First-principles data

* TS2 (Si–O hydrolysis by H2O, SiO$_{2}$ model cluster Si(OH)$_{2}$F-OSiH$_{3}$, aqueous phase), 1 further explicit water, in pure water, associative path; at this point: 2 H transfers: B3LYP-D4/C-PCM Si–O(leaving group) distance 1.759 angstrom, imag. freq. (abs. value) 191 cm-1
* AlF$_{3}$ + CH$_{3}$C(O)OH → Al(CH$_{3}$C(O)O)F$_{2}$ + HF (protonolysis, gas phase): ωB97X-D3(BJ) r(Al–F) of the reacting bond in the first reactant 1.64 angstrom, Al–F Mayer bond order in the first reactant (reacting bond) 1.15, net charge on the Al atom in reactant 1 by Hirshfeld partitioning 0.86 e, second reactant's reacting H–O bond length 0.97 angstrom, H-O Mayer BO (reacting bond, reactant 2) 0.95
* 2H-MoTe$_{2}$:Nb (P63/mmc, [Nb] = 2.6×10²⁰ cm⁻³, 2% of Mo sites), non-SOC calculation, bulk layered phase, ordered array of charge-neutral dopants, undoped lattice constants from r2SCAN+rVV10: r²SCAN on r²SCAN+rVV10 geometries (remark: not checked against measurements) ΔE$_{VBM}$ (doped minus undoped, host cores aligned) 0.028 eV, Bloch spectral weight of the VB edge 97 %, percentage contribution of niobium to the valence band maximum (VBM) 2.2 %, ΔE$_{CBM}$ (doped minus undoped, host cores aligned) 0.013 eV, Bloch spectral weight of the CB edge 99 %, percentage contribution of niobium to the conduction band minimum (CBM) 0.5 %
* tungsten carbide (P$\bar{6}$m2, No. 187), Ar at a vacancy trap on the W sublattice, argon with 6 C and 7 W in its coordination shell: r²SCAN minimum Ar-C distance 2.33 angstrom, minimum Ar-W distance 2.51 angstrom, distance from Ar to the nearest ideal W lattice site (vacant) 0.30 angstrom
* molybdenum monocarbide (P$\bar{6}$m2, No. 187), Hf impurity, rich limits from the elemental reference phases or the onset of spontaneous vacancy formation, neglecting secondary compound phases: PBEsol on r²SCAN geometries (remark: the same calculation in r2SCAN missed its lab check) activation energy for Mo-vacancy-mediated diffusion at equilibrium under Mo-rich conditions, referenced to the most stable site 9.02 eV, equilibrium activation energy for diffusion by the Mo vacancy mechanism, relative to its most stable site (C-rich limit) 8.57 eV
* hydroxylated α-Al$_{2}$O$_{3}$(0001) surface bearing 15.3 bridging OH per nm², reaction O-H* + O-Al(OiPr)2* → (O)2Al(OiPr)* + iPrOH (later ligand exchange; following O-H* + Al(OiPr)3 → O-Al(OiPr)2* + iPrOH; the grafted Al is bonded to one O and two OH of the surface), slab area 1.37 nm² per cell: HSE06-D3(BJ)//r²SCAN+rVV10 calculated thin-slab E$_{g}$ including surface states prior to reaction 5.52 eV, highest occupied level of the slab relative to the vacuum level before the reaction -6.36 eV, vacuum-aligned lowest empty level of the slab before the surface reaction -0.84 eV, calculated thin-slab E$_{g}$ at the TS including surface states 5.69 eV, calculated gap between the highest occupied and lowest unoccupied levels of the reacted thin slab (surface states included, any gaseous product removed) 5.72 eV, energy of the slab's highest occupied state with respect to vacuum after reaction and desorption of any gaseous byproduct -6.64 eV
* amorphous In-Ga-Zn oxide (In:Ga:Zn = 4:1:1), O atom (bonded to 1 In, 1 Ga and 1 Zn; to 2 In, 1 Ga and 1 Zn without the defect; 2.48 Å from the defect) at an O vacancy holding two H (charge 0; as two H on metals; the missing O was bonded to 4 In; nearest metals In at 2.1 Å, In at 2.2 Å, In at 2.3 Å, In at 2.4 Å and Ga at 3.2 Å): HSE06 on r²SCAN geometries (remark: such values missed their lab check; a learned potential made the glass) ¹⁷O quadrupolar coupling constant C_Q 5.07 MHz
* a-GaZnO (Ga:Zn = 5:1), O atom (of a hydroxyl; neighbours Ga at 1.90 Å (which has 4 O), Zn at 1.97 Å (4 O); H at 1.032 Å; 1.03 Å from the defect) at interstitial H (charge +1; as a hydroxyl; nearest metals Ga at 2.3 Å, Zn at 2.3 Å, Ga at 2.7 Å, Ga at 3.0 Å and Ga at 3.6 Å), broadened by 1 eV, energy scale aligned to the experimental peak of ZnO: r²SCAN with a full core hole (remark: such values missed their lab check; a learned potential made the glass) oxygen K-edge XAS onset (0.25 Mb cross-section threshold) 533.43 eV, spectral centroid E$_{c}$ of the oxygen K-edge absorption in the range 528 to 548 eV 539.72 eV, O K-edge XANES peak energy (peak 1 of 3) 535.3 eV, O K-edge absorption peak energy (2nd of 3 peaks) 540.4 eV, O K-edge XANES peak position (peak 3 of 3) 546.2 eV
* Cl guest atoms at the symmetric (20$\bar{2}$1)[1$\bar{2}$10] tilt boundary of hcp Ru, substitutional at Ru site, 1.39 solute atoms/nm²: r²SCAN + Landauer transport (remark: this method missed its lab check on pure metals' clean boundaries; may not be converged) Δγ$_{GB}$ (specific resistance change from the clean GB) 0.076 fΩ m², areal resistance 0.542 fΩ m², 1 − T̄ (T̄ = mean electron transmission probability) 44.9 %, G/A (Landauer) 0.8280 ×10¹⁵ S/m²
* solid Re(C10H15)(CO)3 (C10H15 has SMILES CC1=C(C)CC(C)=C(C)[CH-]1), molecular solid in P21/c, primitive cell of 4 formula units, assumed to pack like the corresponding manganese compound: rev-vdW-DF2 (remark: this method missed its lab check on differences between like compounds; melting and decomposition are ignored; this method overstates metal-organics' vapor pressures, on average over tenfold; this functional's sublimation energies depend on the pseudopotentials) log₁₀(P$_{sat}$/Pa) at 25 °C -0.5, log₁₀(P$_{sat}$/Pa) at 75 °C 1.8, log₁₀(P$_{sat}$/Pa) at 125 °C 3.6, sublimation temperature T$_{sub}$ at a vapour pressure of 1 mmHg 355 K
* gas-phase dissociative ionization e⁻ + Si(GeH3)(NMe2)3 → Si(NMe2)3 + GeH3⁺ + 2 e⁻: B2GP-PLYP-D3(BJ)//ωB97X-D3(BJ) (remark: not checked against measurements) thermodynamic threshold energy at 0 K 11.17 eV
* ferroelectric Pca2_1 Hf$_{0.5}$Zr$_{0.5}$O$_{2}$(001) film sandwiched between Mo(110) electrodes under short-circuit conditions, N = 8 cation planes, ordered solid solution, bcc Mo coherently strained to the film, abrupt single-domain slab, P measured from cubic Fm-3m fluorite, one monolayer of Nb in place of the top electrode's first plane, polarized away from the top interface: LDA on r²SCAN+rVV10 geometries (remark: the same calculation in HSE06 missed its lab check) Schottky barrier for electrons Φ$_{Bn}$ (P away from the contact) 0.80 eV, E$_{C}$ − E$_{F}$ at the interface that the polarisation points towards 1.34 eV, depth of the valence-band maximum below the electrode Fermi level (P away from the interface) 3.20 eV, hole injection barrier at the electrode to which the polarization points 2.65 eV